Computed values

Sb substituting for Te (site 1 of 2) in Ag2Ga2STe3 (space group C2) (1 in 12) was studied in r2SCAN+D4, where its computed largest energy gap near the Fermi level equals 0.483 eV and its computed electronic gap between occupied and empty levels equals 0.231 eV. Within DFT-PBEsol, ordered Ba$_{0.5}$Ca$_{0.5}$AgZn (11$\bar{2}$0) (space group P$\bar{3}$m1) (9.3 Å film) is found to have an average DOS within approximately ±0.2 eV of the Fermi level of 0.627 states/eV per atom. Sn2PtS6 (space group C2/m) was studied in r2SCAN+rVV10 (remark: doubtful: it includes the strain energy of another functional's geometry), where its heat of formation equals -0.59 eV/atom. Within PBEsol+SOC, W substituting for Y in β-Y2Si2O7 (space group C2/m) (1 in 6) is found to have a cell spin magnetic moment of 2.958 Bohr magnetons, a largest atomic spin magnetic moment of 2.169 Bohr magnetons and a maximum absolute site-resolved orbital moment m$_{orb}$ of 0.249 Bohr magnetons.